Ge on the Al site in rhombohedral scandium aluminate in R32 (on 1 of 8 sublattice sites) was studied in PBE0, where its calculated widest gap in the density of states around E_F equals 3.479 eV, its calculated E_gap (HOMO-LUMO) equals 1.901 eV, its net magnetic moment of the simulation cell (spin only) equals 1 μ_B and its largest single-site spin moment (m_max) equals 0.347 μ_B.